| formula | symmetry | theory | result |
|---|---|---|---|
| monoclinic Nb₂Rb₃S₁₁ | No. 14 | r²SCAN with spin–orbit coupling | SOC-induced valence-band spin splitting 0.00 meV; valence-band spin-splitting strength αv 0.00 eV Å; spin-orbit-induced spin splitting in the conduction band 0.00 meV; conduction-band spin-splitting coefficient α 0.00 eV Å |
| rhombohedral InAu₅ | No. 155 | DFT-r2SCAN | modulus of rigidity (G) 18.3 GPa; elastic modulus 52.6 GPa; transverse contraction ratio 0.44; density ρ 16.8 g/cm³; inverse volume compressibility 137 GPa; universal anisotropy factor AU 0.27 |